Computed values

AlN (P63mc) with C on 1.39% of the Al sites (6.7×10²⁰ cm⁻³), periodic array of neutral dopants, at the undoped r2SCAN lattice, site symmetry m, no spin-orbit coupling
functional: DFT-r2SCAN
remark: not checked against measurements; another form is close in energy, and other methods may prefer it
shift on doping of the lowest level into which the valence band edge splits (majority spin): -0.274 eV
spectral weight of the lowest level into which the valence band edge splits (majority spin): 9 %
shift on doping of the second-lowest level into which the valence band edge splits (majority spin): 0.037 eV
spectral weight of the second-lowest level into which the valence band edge splits (majority spin): 83 %

hexagonal SiC (4H, P6₃mc) containing 7.6×10²⁰ Be atoms/cm³ in place of 1.56% of the C atoms, charge-neutral periodic doping, quasicubic site bonded to 4 silicon atoms, cell fixed to the undoped r2SCAN lattice, dopant site symmetry 3m, no spin-orbit interaction
functional: TASK on r2SCAN geometries
remark: not checked against measurements; another form is close in energy, and other methods may prefer it; the valence band edge is ill-defined
shift on doping of the lowest level into which the valence band edge splits (majority spin): -0.134 eV
spectral weight of the lowest level into which the valence band edge splits (majority spin): 72 %
shift on doping of the second-lowest level into which the valence band edge splits (majority spin): 0.664 eV
spectral weight of the second-lowest level into which the valence band edge splits (majority spin): 25 %

Fd-3m diamond doped to a level of 5.5×10²¹/cm³ by replacing 3.12% of its C with Ge, neutral dopants in a periodic supercell, undoped r2SCAN lattice parameters, without SOC
functional: DFT-r2SCAN
remark: not checked against measurements
shift on doping of the lowest level into which the valence band edge splits: -2.006 eV
spectral weight of the lowest level into which the valence band edge splits: 10 %
shift on doping of the second-lowest level into which the valence band edge splits: 0.345 eV
spectral weight of the second-lowest level into which the valence band edge splits: 85 %

carbon-doped cubic BN (space group F-43m), 1.56% B-site substitution, 1.3×10²¹ cm⁻³, non-SOC calculation, ordered array of charge-neutral dopants, undoped r2SCAN cell parameters, dopant point group 3m
functional: HSE06 on r2SCAN geometries
remark: not checked against measurements
shift on doping of the lowest level into which the valence band edge splits (minority spin): -0.412 eV
spectral weight of the lowest level into which the valence band edge splits (minority spin): 14 %
shift on doping of the second-lowest level into which the valence band edge splits (minority spin): -0.028 eV
spectral weight of the second-lowest level into which the valence band edge splits (minority spin): 66 %
shift on doping of the third-lowest level into which the valence band edge splits (minority spin): 0.461 eV
spectral weight of the third-lowest level into which the valence band edge splits (minority spin): 18 %